Calculated properties

## BaGeS4Sr [P21/m]
PBEsol results
theoretical bandgap: 2.34 eV

## In3O6Sc [R-3]
vdW-DF2 results
theoretical bandgap: 1.98 eV

## (100) Fe5Rh surface [C2/m], slab thickness = 4.3 Å
HSE06 results
theoretical bandgap: 0.00 eV

## (100) NbNiSi2 surface [P4/nmm], slab thickness = 7.1 Å
HSE06 results
theoretical bandgap: 0.00 eV

## PtCuAl [F-43m], (110) surface, 10.2 Å film
vdW-DF-cx results
theoretical bandgap: 0.00 eV

## (100) Ir2Mo surface [Pnma], slab thickness = 9.5 Å
r2SCAN results
theoretical bandgap: 0.00 eV

## Be2ZnHgS4 [Pm]
HSE06 results
theoretical bandgap: 2.63 eV

## ZrIrCuAl [F-43m], (110) surface, 6.6 Å film
PBEsol results
theoretical bandgap: 0.00 eV